Simulation summary

Calculations on W5GeSi9 in I4mm, #107 with PBEsol yield a bulk modulus of 228 GPa.
Calculations on gold-site palladium in WPt6Au in P4/mmm, #123 (substituted fraction x = 1/4) with PBEsol yield a substitution energy of -0.24 eV.
With r²SCAN, we obtain for nitrogen-site carbon in SrLaRh2N2 in P-4m2, #115 (substituted fraction x = 1/8) (remark: doubtful) a substitution energy of 1.28 eV.
Calculations on TaNb7(100) in I4/mmm, #139 (4.6 Å thin film) with HSE06 (remark: doubtful) yield a density of states within about 0.2 eV of the Fermi level of 1.087 states/eV per atom.
With PBEsol, we obtain for strontium-site potassium in SrMg2Au in Cmcm, #63 (substituted fraction x = 1/8) a density of states within about 0.4 eV of the Fermi level of 0.535 states/eV per atom.
Calculations on titanium-site niobium (3-fold site) in Ti2W2C3 in R3m, #160 (substituted fraction x = 1/8) with r2SCAN+rVV10+SOC yield a density of states within about 0.4 eV of the Fermi level of 0.393 states/eV per atom.
Calculations on aluminum-site zinc in Sc6Al2CN in I4/mmm, #139 (substituted fraction x = 1/6) with PBEsol yield a density of states within about 0.4 eV of the Fermi level of 0.394 states/eV per atom.
Calculations on nitrogen-site germanium (site 2 of 2) in β-NaFeO2-type magnesium silicon nitride (substituted fraction x = 1/16) with r²SCAN yield a substitution energy of 7.06 eV.
Calculations on YZnSn2(100) in P4/nmm, #129 (8.6 Å thin film) with optB88-vdW (remark: doubtful: it includes the strain energy of another functional's geometry) yield a surface energy of 1.03 J/m2.
Calculations on Co substituting for Pd in PdTeI in P42/mmc (1 in 8) with optB86b-vdW (remark: doubtful: it includes the strain energy of another functional's geometry) yield a substitution energy of 0.13 eV.
With r²SCAN, we obtain for the (11-20) surface of GdAl2Si2 in P-3m1 (6.3 Å film) a density of states within about 0.2 eV of the Fermi level of 0.270 states/eV per atom, a spin polarisation near the Fermi level of 25.12 % and a largest spin moment on one atom of 6.881 μB.
Calculations on the (100) surface of Sr2Pd4P3 in I-4m2 (8.4 Å film) with r²SCAN yield a density of states within about 0.2 eV of the Fermi level of 0.429 states/eV per atom.
With PBEsol, we obtain for BaNiCu2 in R3m, #160 a density of states within about 0.2 eV of the Fermi level of 0.559 states/eV per atom, a mean Fermi velocity of 4.751 10⁵ m/s, a shear modulus (Hill average) of 24.88 GPa, a Young's modulus (Hill average) of 66.19 GPa, an elastic constant C11 of 150.3 GPa and an elastic constant C12 of 56.44 GPa.
Calculations on an atomically thin sheet of In2ZrSe3 in P21/m, #11 (2L) with rVV10 yield an electron affinity of 3.96 eV.
Calculations on an atomically thin sheet of InGaS2Se in Cmc21, #36 (2L) with SCAN+rVV10 yield an ionization potential of 6.74 eV.
With HSE06, we obtain for neutral zinc on the magnesium site in Mg2HgZn2Te5 in Imm2, #44 (30-site supercell, all Δμ = 0 relative to the elemental phases) a formation energy of 0.88 eV.
Calculations on the (11-20) surface of BaNiGe2 in R-3m (8.1 Å film) with r²SCAN yield a calculated band gap of 0.00 eV.
With r²SCAN, we obtain for a neutral N interstitial in rock-salt HfC in Fm-3m (54-atom cell, C-rich) a formation energy of 3.04 eV.
With r²SCAN, we obtain for LaPtGa2Al in Imm2, #44 a volume of 20.0 Å³/atom.
With PET-OMat-S (machine-learned potential), we obtain for a neutral Se vacancy (site 3 of 6) in CdHg2Zn3Se6 in Pmm2 (24-atom cell, from the pure elements) a formation energy of 1.37 eV.
Calculations on VSb3Se8 in R-3m with r2SCAN+D3(BJ) yield a magnetic moment of 0.16 μB/atom.
With PBEsol, we obtain for NbNiSi(100) in P4/nmm, #129 (7.1 Å thin film) a density of states within about 0.2 eV of the Fermi level of 0.959 states/eV per atom.
With r²SCAN, we obtain for Tl2RuCl2Br4(001) in C2/m, #12 (5.8 Å thin film) an ionization potential of 6.19 eV.
Calculations on NiCr2TiO6 in R3, #146 with Hartree-Fock yield a largest spin moment on one atom of 2.754 μB.